DFT results

With r2SCAN0, we obtain for Sr3Nd4O9 in Cc (remark: 4f moments left out) a magnetic moment of 0.0 μB per atom.